First-principles data

Crystal & Case & Theory & Remark & Result \\
\hline
lithium ad-atom on a single freestanding sheet of 2H-phase MoTe$_{2}$ & - & HSE06 & such sites, shapes and spins missed their lab check & net spin moment (charge +1) 0.0 μB; distance from the Li atom to its nearest neighbour, Te (charge +1) 2.71 Å; height of the Li atom above the sheet's outer atomic plane (charge +1) 1.73 Å; Bader charge of the Li atom (charge +1) 0.90 e; distance from the Li atom to its nearest neighbour, Te (charge 0) 2.67 Å; height of the Li atom above the sheet's outer atomic plane (charge 0) 1.62 Å \\
V_O + Cl near the interface of a-SiO$_{2}$ on a-InGaZnO$_{4}$ & distance from interface 1 into the amorphous InGaZnO$_{4}$: 0.8 Å & HSE06 & one site in one model & net spin moment (charge state +3) 0.00 μB; length of the Cl atom's shortest bond, to Si (charge state +3) 2.159 Å; intrinsic atomic orbital (IAO) charge of the Cl atom (charge state +3) -0.20 e \\
carbon interstitial (C_i) in the vicinity of the SiO$_{2}$–4H-SiC(11$\bar{2}$0) interface & 6.4 Å into the 4H-SiC from interface 1, bonded to 1 C + 2 Si at charge +2, bonded to 1 C + 3 Si at charge -2 & HSE06 & one site in one model & net spin moment (charge state 0) 2 μB; length of the C atom's shortest bond, to C (charge state 0) 1.369 Å; intrinsic atomic orbital (IAO) charge of the C atom (charge state 0) -0.64 e; largest Hirshfeld spin of one atom, on C (charge state 0) 0.56 μB \\
interstitial H near the interface of amorphous HfO2 on amorphous SiO2 & 2.1 Å into the amorphous SiO2 from interface 1, bonded to 1 O at charge +1, bonded to 1 Hf + 1 Si at charge -1 & HSE06 & one site in one model & net spin moment (charge state +1) 0.00 μB; length of the H atom's shortest bond, to O (charge state +1) 0.963 Å; intrinsic atomic orbital (IAO) charge of the H atom (charge state +1) 0.44 e \\
freestanding 1T-PtSe$_{2}$ monolayer with one Ni adatom & - & HSE06 & may be a broken-symmetry spin state; such sites, shapes and spins missed their lab check & net spin moment (charge 0) 0.0 μB \\
an As dangling bond (backed by three Ga) near the interface of HfO2 on GaAs(110) & 1.1 Å into the GaAs from interface 2, the lower (110) face of GaAs against HfO2 & HSE06 & one site in one model & net spin moment (charge state +1) 0.00 μB; length of the As atom's shortest bond, to O (charge state +1) 1.988 Å; intrinsic atomic orbital (IAO) charge of the As atom (charge state +1) 0.28 e \\
Si dangling bond (backed by one Ge, one O and one Si) with added O near the interface of HfO2/SiO2 on Si0.75Ge0.25(001) strained to Si & 0.6 Å into the Si$_{0.75}$Ge$_{0.25}$ from interface 1, its upper (001) face against SiO$_{2}$ & HSE06 & one site in one model; the passivant also bonds to other atoms & net spin moment (charge state -1) 0.00 μB; length of the O atom's shortest bond, to Si (charge state -1) 1.595 Å; intrinsic atomic orbital (IAO) charge of the O atom (charge state -1) -0.90 e \\
Si dangling bond (backed by three N) with added Cl near the interface of SiO2 on Si3N4 & distance from interface 1 into the amorphous Si$_{3}$N$_{4}$: 6.8 Å & HSE06 & one site in one model; the passivant doesn't stay bonded at the defect; the defect moves or rebonds away from this site & net spin moment (charge state +2) 0.00 μB; length of the Cl atom's shortest bond, to N (charge state +2) 1.721 Å; intrinsic atomic orbital (IAO) charge of the Cl atom (charge state +2) 0.14 e \\